Compound  System  Functional  Remark  P_⊥(mid-film)/P_⊥(bulk) [%]
MFM capacitor at V = 0 (film: Pca21 Hf0.5Zr0.5O2 (001), both electrodes: TiN (111) with Ti termination)  8 cation planes thick, ordered alloy, rock-salt TiN strained to fit the film, single domain, polarization counted from cubic fluorite, with Ga in place of all the outermost cations and 1/2 O removed for each outermost cation at its top interface, polarized toward the top interface  r2SCAN+rVV10  not checked against measurements; an interface reacted  109